Computed values

Al2HgTe3S [P1] by r2SCAN+rVV10 → formation energy relative to the convex hull 52 meV/atom, energy of cohesion 3.26 eV/atom, density 5.33 g cm⁻³, energy of formation including the spin-orbit interaction -0.565 eV/atom
Sr-Pd-Au compound Sr2Pd5Au12 [R-3m] by r²SCAN → theoretical VBM–CBM gap 0.00 eV
antiperovskite Nd3PbN [Pm-3m] by r2SCAN+rVV10 → unscreened plasma energy of the conduction electrons 4.14 eV, energy of the lowest plasmon mode 10.94 eV, absorptance averaged over the solar spectrum in the opaque limit 49 %, fraction of daylight transmitted by a 10-nm-thick film 33 %, mean imaginary dielectric constant ε₂ due to interband transitions at wavelengths of 800 to 2500 nm 18
C3H6Br2Cu2N6 [P21/m] by HSE → theoretical VBM–CBM gap 4.07 eV
La-Pd-Pt-Ga compound La2PdPt4Ga3 [P-4m2] by r²SCAN → La 5d orbital occupancy per atom 2.0, occupied La 5d band center relative to the Fermi level -2.97 eV, La 4f orbital occupancy per atom 0.2, occupied La 4f band center relative to the Fermi level -2.24 eV, Pd 4d orbital occupancy per atom 9.3, occupied Pd 4d band center relative to the Fermi level -2.82 eV
Ti-Mo-Zn compound Ti4Mo3Zn [Pmmm] by r²SCAN → small-sphere absorption in water over the 400–700 nm range 12 μm²/μm³, small-sphere absorption in water over the 700–1350 nm range 4.4 μm²/μm³
C10H14N2O6 [C2] by HSE → theoretical direct band gap 4.46 eV, theoretical E_g^SOC 4.44 eV
Pd3PtIn4 [R-3m] by r²SCAN → Re(ε) at 633 nm -2.9, imaginary dielectric function ε_2(633 nm) 6.1
RhSbSe4 [C2/m] by r2SCAN+rVV10 → hole effective mass m_h* at 4° from [100] 0.19 m₀, m_h* (4° from c*) 1.6 m₀, hole mass along the b-axis 1.8 m₀
Mo-Cu-Ga compound Mo2Cu3Ga8 [I-43d] by r²SCAN → G 60.5 GPa, E-modulus 155 GPa, Poisson ratio 0.28, density 7.41 g cm⁻³, bulk modulus 117 GPa, universal anisotropy factor A_U 0.73
calcium rhenium oxide (CaRe2O8) [P-3m1] by r2SCAN+rVV10 → formation energy relative to the convex hull 0.0 meV/atom, energy of cohesion 5.89 eV/atom, density 5.29 g cm⁻³, energy of formation including the spin-orbit interaction -2.149 eV/atom; vs experiment: CaRe2O8 (phase not stated): density 4.94 g/cm³
La-Ir-Pd-Sn compound La3IrPd2Sn3 [P-62m] by r²SCAN → free-carrier plasma frequency 2.61 eV, root mean square (RMS) electron velocity on the Fermi surface 4.30 ×10⁵ m/s, bulk resistivity × electron mean free path 32.6 ×10⁻¹⁶ Ω m², ω_p,min 2.32 eV, ħω_p (max) 3.12 eV, product of bulk resistivity and mean free path (ρ_0λ) along the optimal axis 23.0 ×10⁻¹⁶ Ω m²
Na5CrP2O8F2 [P-3] by r2SCAN+U → formation energy relative to the convex hull 0.0 meV/atom, density 3.07 g cm⁻³
NbZn [P4/mmm] by r²SCAN → absorptive part of the interband relative permittivity at 3 eV 23, absorptive part of the interband relative permittivity at 5 eV 5.8
potassium indium bromide (KIn5Br6) [C2/m] by r2SCAN+rVV10 → shortest K–Br bond length 3.22 Å, shortest In–Br bond length 3.24 Å
GdIr3B2 [P6/mmm] by r²SCAN → elastic tensor component C11 453 GPa, elastic tensor component C12 145 GPa, elastic tensor component C13 187 GPa, elastic tensor component C33 418 GPa, elastic tensor component C44 148 GPa
Ti-Mo-Pt compound Ti2MoPt [Fm-3m] by r²SCAN → Ti 3d orbital occupancy per atom 2.8, occupied Ti 3d band center relative to the Fermi level -2.36 eV, Mo 4d orbital occupancy per atom 5.6, occupied Mo 4d band center relative to the Fermi level -1.95 eV, Pt 5d orbital occupancy per atom 8.8, occupied Pt 5d band center relative to the Fermi level -4.77 eV
half-Heusler BiMgLi by r2SCAN shifted to the HSE06 gap+SOC → α_dir(589 nm) 13 per μm, maximum theoretical PV efficiency for a 0.5-micrometer-thick absorber (direct absorption only) 15.0 %
barium nickel silver nitride (Ba2NiAgN) [P4/mmm] by r²SCAN → L* 71, color coordinate a* -1, color parameter b* 1, CIELAB chroma C* 2
CuAsSe [Pbcn] by r²SCAN → formation enthalpy -0.17 eV/atom
Y-Ag-Zn compound YAg2Zn2 [C2/m] by r²SCAN → free-carrier plasma frequency 5.02 eV, root mean square (RMS) electron velocity on the Fermi surface 7.39 ×10⁵ m/s, bulk resistivity × electron mean free path 15.5 ×10⁻¹⁶ Ω m², ω_p,min 4.35 eV, ħω_p (max) 5.84 eV, product of bulk resistivity and mean free path (ρ_0λ) along the optimal axis 12.1 ×10⁻¹⁶ Ω m²
Mn-Ni-Zn compound MnNi15Zn4 [P4/mmm] by r²SCAN → formation enthalpy -0.12 eV/atom
NaGdRe4O16·4H2O [P-4n2] by r²SCAN → electron effective mass along c 35 m₀
strontium zinc hafnium nitride (SrZnHf2N4) [Cmcm] by r²SCAN → G 108 GPa, E-modulus 269 GPa, Poisson ratio 0.24, density 9.05 g cm⁻³, bulk modulus 173 GPa, universal anisotropy factor A_U 0.29